Simulation summary

formula & symmetry & system & method & remark & result & observed \\
\hline
BaCuO2 & Cmcm & - & GGA-PBEsol & - & density of electronic states g(E) within roughly 0.2 eV on either side of the Fermi level 0.171 states/eV per atom & - \\
InSc3O6 & R3 & Pb substituting for In, 1 in 4 & GGA-PBEsol & - & total spin moment m$_s$ of the cell 1 Bohr magnetons; maximum spin magnetic moment on a single atom 0.235 Bohr magnetons & - \\
Sb$_2$Ge$_3$O$_9$ & P6$_3$/m & 2D sheet, N = 2 layers & r²SCAN+D3(BJ) & - & electron affinity χ 1.97 eV & - \\
AlN & F-43m & (110) surface, 6.2 Å film & RPBE & - & theoretical band-gap energy 2.54 eV & bulk AlN (zinc blende, F-43m): band gap = 5.34 eV (indirect) \\
(110) beta1-ZnNi surface & P4/mmm & 11.3 Å thick film & DFT-LDA & - & work function Φ 4.29 eV & - \\
GaTi$_2$C MAX phase & - & neutral vacant carbon site (Va$_{C}$), 32-atom supercell, referenced to the pure elements & vdW-DF-cx & doubtful: it includes the strain energy of another functional's geometry & formation energy 3.30 eV & - \\
Zr$_3$CN & R3c & sulfur substitutional on carbon (S$_{C}$), x_S = 25% & GGA-PBE & - & density of electronic states g(E) within roughly 0.4 eV on either side of the Fermi level 0.547 states/eV per atom & - \\
(11$\bar{2}$0) hexagonal La$_2$O$_2$S surface & - & 10.2 Å thick film & GGA-PBE & - & γ$_{surf}$ 0.86 J m-2 & - \\